The (001) surface of Cu2Sb-type MnAlGe (space group P4/nmm, no. 129) (5.8 Å film) was studied in DFT-PBE, where its net magnetic moment equals 0.8 μB per atom.
The (001) surface of ordered NiGe0.5Si0.5 (space group P21, no. 4) (9.2 Å film) was studied in r2SCAN+rVV10, where its work function equals 4.7 eV.
beta-PbO was studied in HSE06+D3(BJ), where its calculated band gap equals 3.0 eV. In experiments on PbO (Pbcm), the band gap is 2.7 eV (β-PbO massicot, orthorhombic).
Within RPBE, In at the Sn position in a sheet of PtZrSnSe6 (1 in 4) is found to have a work function of 5.6 eV.